Calculations on the mean line of the regular Y atoms inside the amorphous Y2O3 in a stack of a-Y2O3 on a-SiO2 with PBEsol ΔSCF on HSE06 geometries (remark: one small model of the interface) yield an Y 3d XPS chemical shift relative to the free YF3 molecule (solid referred to the valence band edge of amorphous Y2O3, molecule to the vacuum level) of -10.44 eV.